Computed values

compound & symmetry & theory & result \\
\hline
orthorhombic Zr$_2$Au$_3$Ga & #69 & DFT-r2SCAN & computed band gap 0.0 eV \\
BaZnTiSe4 & P4/nbm & r2SCAN+SOC & magnitude of the valence-band spin splitting 0.00 meV; valence-band spin-splitting coefficient α 0.00 eV Å; conduction-band spin splitting 0.00 meV; conduction-band spin-splitting coefficient α 0.00 eV Å \\
Zr6FePd2 & P-62m & DFT-r2SCAN & principal component of the electric field gradient at the iron site 4.76 ×10²¹ V/m²; Fe-site field-gradient asymmetry parameter 0.00; principal component of the electric field gradient at the palladium site 6.81 ×10²¹ V/m²; Pd-site field-gradient asymmetry parameter 0.00; unsigned quadrupole coupling constant (QCC) of Pd 109 MHz; maximum palladium nuclear quadrupole resonance (NQR) frequency 32.6 MHz \\
TlAg2CaCl8 & P2/m & r2SCAN+rVV10 shifted to the HSE06 gap & computed offset of the absorption onset above the band gap 0.00 eV; photon energy at which the direct absorption coefficient reaches 10 μm⁻¹ 0.58 eV; α$_{dir}$(589 nm) 13 per μm \\
GeV4S8 & I-4m2 & r2SCAN shifted to the HSE06 gap & n$_{⊥c}$ (λ = 589 nm) 3.25; n$_c$(589 nm) 3.30 \\
Sc2Rh3Si5 & C2/c & DFT-r2SCAN & Im ε$_{inter}$ at ħω = 0.5 eV 54; Im ε$_{inter}$ at ħω = 0.75 eV 34; Im ε$_{inter}$ at ħω = 1 eV 27; Im ε$_{inter}$ at ħω = 1.25 eV 23; Im ε$_{inter}$ at ħω = 1.5 eV 21; Im ε$_{inter}$ at ħω = 2 eV 18 \\
MnPdPtO6 & P-31c & r2SCAN shifted to the HSE06 gap & n$_{⊥c}$ (λ = 589 nm) 3.74; n$_c$(589 nm) 3.40 \\
orthorhombic MoRhPt$_2$ & #25 & DFT-r2SCAN & free-carrier plasma frequency 6.45 eV; square root of the mean-square Fermi velocity 5.84 ×10⁵ m/s; figure of merit ρ$_{0λ}$ 7.27 ×10⁻¹⁶ Ω m²; smallest principal plasma frequency 4.73 eV; maximum plasma frequency 8.11 eV; figure of merit ρλ along the optimal transport axis 4.80 ×10⁻¹⁶ Ω m² \\